Cu3TaTe2Se2 [Cmm2] by DFT-r2SCAN => net spin moment 0.00 Bohr magnetons per atom
MgGa2GeO6 [R3] by DFT-r2SCAN => net spin moment 0.00 Bohr magnetons per atom
iodine bromide (IBr) [Cmcm] by DFT-r2SCAN => net spin moment 0.00 Bohr magnetons per atom
Mg2In3N2 [I4/mmm] by r²SCAN+rVV10 => net spin moment 0.00 Bohr magnetons per atom
gallium antimonate (GaSbO4) [P21212] by DFT-HSE06 => net spin moment 0.00 Bohr magnetons per atom
LiZrAs [Pnma] by DFT-r2SCAN => net spin moment 0.00 Bohr magnetons per atom
YScCF2 [R-3m] by r²SCAN+rVV10 => net spin moment 0.00 Bohr magnetons per atom
Cs3CdCl5 [I4/mcm] by r²SCAN+rVV10 => net spin moment 0.00 Bohr magnetons per atom
NaBaFeH7 [C2221] by DFT-r2SCAN => net spin moment 0.00 Bohr magnetons per atom
TiSnO4 [Pc] by r²SCAN+rVV10 => net spin moment 0.00 Bohr magnetons per atom
LuGeTaO6 [P312] by r²SCAN+rVV10 => net spin moment 0.00 Bohr magnetons per atom
TaNS [Pmmn] by r²SCAN+D4 => net spin moment 0.00 Bohr magnetons per atom
CsVWO6 [Fddd] by DFT-r2SCAN => net spin moment 0.00 Bohr magnetons per atom
Ca2N [R-3m] by DFT-r2SCAN => net spin moment 0.00 Bohr magnetons per atom
La5YF18 [C2] by DFT-r2SCAN => net spin moment 0.00 Bohr magnetons per atom
NaHg2ScO4 [C2/m] by DFT-r2SCAN => net spin moment 0.00 Bohr magnetons per atom
Ti2WCo9 [R3m] by DFT-r2SCAN => net spin moment 0.59 Bohr magnetons per atom
Pt2SbTe2 [R3m] by r²SCAN+rVV10 => net spin moment 0.00 Bohr magnetons per atom
KSrSb [F-43m] by DFT-r2SCAN => net spin moment 0.00 Bohr magnetons per atom
CaRh6Be3B [P-6m2] by DFT-PBE => net spin moment 0.03 Bohr magnetons per atom
InGaS2 [P-1] by DFT-r2SCAN => net spin moment 0.00 Bohr magnetons per atom
Y5Ru2Ge [I4/mcm] by DFT-PBEsol => net spin moment 0.00 Bohr magnetons per atom
Li6PtTe2 [Fm-3m] by DFT-PBE => net spin moment 0.00 Bohr magnetons per atom
Nd3Gd(BO3)4 [Pm] by DFT-r2SCAN (remark: 4f moments left out; the magnetic order is undecided) => net spin moment 0.35 Bohr magnetons per atom
NaSbTe2 [R-3m] by DFT-PBEsol => net spin moment 0.00 Bohr magnetons per atom
SrHf3P4 [R-3m] by DFT-r2SCAN => net spin moment 0.00 Bohr magnetons per atom
Pd3As [I-4] by DFT-r2SCAN => net spin moment 0.00 Bohr magnetons per atom
Rb2SrGeO4 [P21/m] by DFT-r2SCAN => net spin moment 0.00 Bohr magnetons per atom
Na2BaAg2Se3 [P-4m2] by r²SCAN+rVV10 => net spin moment 0.00 Bohr magnetons per atom
LiNiF4 [Cmmm] by DFT-r2SCAN => net spin moment 0.00 Bohr magnetons per atom
yttrium oxybromide (YOBr) [R-3m] by vdW-DF3-opt2 => net spin moment 0.00 Bohr magnetons per atom
PrMgPdZn3 [Amm2] by DFT-r2SCAN (remark: 4f moments left out) => net spin moment 0.00 Bohr magnetons per atom